Calculated properties

| Formula | Space group | Functional | Density of states within about 0.4 eV of the Fermi level [states/eV per atom] |
|---|---|---|---|
| Au2In2BiSb | P-4m2 | GGA-PBEsol | 0.358 |